reaction Rh(EtCp)(cod)* + O* → Rh(cyclo[CCH2CH2CHCHCH2CH2CH])(EtCp)* + OH* on Rh(211), cod: 1,5-cyclooctadiene by rev-vdW-DF2 (remark: this method puts whole depositions too far uphill) => reaction energy E<sub>rxn</sub>, non-interacting separate adsorbates -0.50 eV
clean ruthenium (0001) surface, reaction C6H13S* → C6H13* + S* at a full inhibitor layer of hexanethiol (bound by HexSH → C6H13S* + ½ H2; 5.7 per nm²), 1.57 nm² supercell by rev-vdW-DF2//r2SCAN+rVV10 (remark: r2SCAN+rVV10 missed its lab check on layers' densities and losses; the products may lie far above their lowest places) => reaction energy to the adsorbed products 0.36 eV
breakdown of CHCC already adsorbed on cobalt (0001) into CH* and C2* by r2SCAN+rVV10//rev-vdW-DF2 (remark: not checked against measurements) => reaction energy E<sub>rxn</sub>, non-interacting separate adsorbates 0.31 eV
amorphous HfO2, reaction Hf-O + HBr → Hf-Br + H-O of one molecule with one Hf-O bond, at one 2.21 Å bond picked as typical, with the attacked Hf bonded to 6 O, and the leaving O to 4 Hf at angles of 92°, 97° and 121° to the bond by r2SCAN on r2SCAN+rVV10 geometries (remark: the same calculation in r2SCAN+rVV10 missed its lab check on reaction energies; a learned potential made the glass; other bonds change too; the search is unsure in glasses with a metal; the molecule falls apart with no barrier; includes a lasting rearrangement of the glass) => Δ<sub>r</sub>E relative to the infinitely separated molecule and glass, negative if exoergic 1.97 eV
Y<sub>2</sub>Si<sub>2</sub>O<sub>7</sub> (amorphous), reaction Si-O + H2O → Si-OH + H-O of one molecule with one Si-O bond, one typical bond, r(Si–O) = 1.66 Å, CN(attacked Si) = 4 O, CN(leaving O) = 1 Si + 2 Y, θ at O = 99°, 126° relative to the bond by r2SCAN on r2SCAN+rVV10 geometries (remark: the same calculation in r2SCAN+rVV10 missed its lab check on reaction energies; a learned potential made the glass; other bonds change too; the search is unsure in glasses with a metal) => Δ<sub>r</sub>E relative to the infinitely separated molecule and glass, negative if exoergic 0.91 eV
H-terminated Si(001)-(2×1) except at the reaction site, reaction Cl* + H* → HCl(g) (recombinative desorption) with one atom from each of two neighbouring top atoms that aren't dimerised (SiH-Cl and GeH-H), 2.36 nm² surface cell by r2SCAN+rVV10 (remark: not checked against measurements) => reaction energy with products at infinite separation 0.79 eV, reaction energy to the adsorbed products, before desorption 0.65 eV, desorption energy of the gas-phase product 0.14 eV
reaction cyclo[CH(SiCl3)CHCHCHCH]* → cyclo[CH(SiCl2)CHCHCHCH]* + Cl* on Si-terminated TiSi(210) (axes b < c < a) by r2SCAN+rVV10//rev-vdW-DF2 (remark: not checked against measurements) => reaction energy E<sub>rxn</sub>, non-interacting separate adsorbates -1.49 eV
dissociation of adsorbed SiHCl<sub>3</sub> into adsorbed SiHCl<sub>2</sub> and Cl on the Co/Si-terminated CoSi<sub>2</sub>(110) surface by RPBE//rev-vdW-DF2 (remark: not checked against measurements) => reaction energy E<sub>rxn</sub>, non-interacting separate adsorbates -0.60 eV
pristine TiN(100), reaction MoF6 → MoF6* (between the inhibitors) at a full inhibitor layer of butanal (bound by butanal → C4H7O* + ½ H2; 5.6 per nm²), less one molecule per cell,, 1.78 nm² supercell by optB88-vdW//r2SCAN+rVV10 (remark: not checked against measurements) => adsorbed-product state energy with respect to the isolated reactants -3.16 eV
elementary step cyclo[C(CH<sub>3</sub>)(SiCl)CHCHCHCH]* → cyclo[C(CH<sub>3</sub>)(Si)CHCHCHCH]* + Cl* over Si-terminated PtSi(011) (lattice parameters b < a < c) by optB88-vdW//rev-vdW-DF2 (remark: not checked against measurements; the surface itself rearranges) => reaction energy E<sub>rxn</sub>, non-interacting separate adsorbates -0.20 eV
amorphous Al<sub>2</sub>O<sub>3</sub> surface bearing 7.2 OH groups per nm², reaction O-H* + MoO2Cl2 → O-MoO2Cl* + HCl at a full inhibitor layer of 1-octanethiol (bound by OctSH + OH* → C8H17S* + H2O; 4.5 per nm²), 1.11 nm² supercell by optB88-vdW//r2SCAN+rVV10 (remark: not checked against measurements; one patch of a glass that a learned potential made; the separated products may be too high; the slab has a lower form) => overall energy change of reaction from isolated reactants to isolated products 0.79 eV
model native oxide of W: a-WO<sub>3</sub>, 4.1 OH nm⁻², reaction [C2H3O2]* + Ru(EtCp)2 → EtCp* + [C2H3O2]Ru(EtCp) (Ru(EtCp)2 = bis(ethylcyclopentadienyl)ruthenium) at a full inhibitor layer of acetic acid (bound by AcOH + OH* → C2H3O2* + H2O; 3.4 per nm²), less one molecule per cell,, 1.46 nm² supercell by rev-vdW-DF2//r2SCAN+rVV10 (remark: not checked against measurements; may be too low, as electrons probably enter the slab's coarsely sampled conduction band; one patch of a glass that a learned potential made) => overall energy change of reaction from isolated reactants to isolated products 2.91 eV